Compound, Space group, Functional, Result
Y3Fe4CmO12, No. 6, r2SCAN+U, number of electrons in occupied 4d states per Y atom 1.2; normalized first moment of the occupied Y 4d projected density of states about the VBM -3.23 eV; number of electrons in occupied 3d states per Fe atom 5.7; normalized first moment of the occupied Fe 3d projected density of states about the VBM -5.63 eV; occupation number n_6d per Cm atom 1.2; occupied Cm 6d band center relative to the VBM -3.33 eV
Ag2HgGeTe2S2, No. 5, r2SCAN+rVV10, number of electrons in occupied 4p states per Ge atom 2.3; number of electrons in occupied 5s states per Te atom 1.8; normalized first moment of the occupied Te 5s projected density of states about the VBM -11.24 eV; number of electrons in occupied 5p states per Te atom 4.5; normalized first moment of the occupied Te 5p projected density of states about the VBM -2.60 eV; number of electrons in occupied 3p states per S atom 4.8
Cs-Rb-Tl-Bi compound CsRbTlBi, No. 44, r2SCAN+rVV10, number of electrons in occupied 5p states per Cs atom 5.9; occupied Cs 5p band centre relative to E_F -10.16 eV; number of electrons in occupied 4p states per Rb atom 6.0; occupied Rb 4p band centre relative to E_F -13.10 eV; number of electrons in occupied 6s states per Tl atom 1.7; occupied Tl 6s band centre relative to E_F -6.26 eV
FeCoPd2, Cm, r2SCAN, number of electrons in occupied 3d states per Fe atom 6.5; occupied Fe 3d band centre relative to E_F -3.50 eV; number of electrons in occupied 3d states per Co atom 7.7; occupied Co 3d band centre relative to E_F -2.77 eV; number of electrons in occupied 4d states per Pd atom 9.3; occupied Pd 4d band centre relative to E_F -3.33 eV
Y-Mg-Ag compound Y4Mg3Ag, No. 123, r2SCAN, number of electrons in occupied 4d states per Y atom 2.4; occupied Y 4d band centre relative to E_F -1.24 eV; number of electrons in occupied 4d states per Ag atom 9.7; occupied Ag 4d band centre relative to E_F -5.17 eV
PtInTe4 (platinum indium telluride), No. 12, r2SCAN+rVV10, number of electrons in occupied 5d states per Pt atom 8.9; occupied Pt 5d band centre relative to E_F -4.10 eV; number of electrons in occupied 5s states per In atom 1.2; occupied In 5s band centre relative to E_F -5.93 eV; number of electrons in occupied 5p states per In atom 1.9; number of electrons in occupied 5s states per Te atom 1.8
ordered Mg0.25Zn0.75Ag, No. 123, r2SCAN, number of electrons in occupied 4d states per Ag atom 9.9; occupied Ag 4d band centre relative to E_F -5.42 eV; number of electrons in occupied 3d states per Zn atom 10; occupied Zn 3d band centre relative to E_F -7.78 eV
Rb2BaMgCl6 (rubidium barium magnesium chloride), No. 14, r2SCAN+rVV10, number of electrons in occupied 4p states per Rb atom 6.0; normalized first moment of the occupied Rb 4p projected density of states about the VBM -8.30 eV; number of electrons in occupied 5p states per Ba atom 6.0; normalized first moment of the occupied Ba 5p projected density of states about the VBM -10.23 eV; number of electrons in occupied 3p states per Cl atom 5.8; normalized first moment of the occupied Cl 3p projected density of states about the VBM -0.83 eV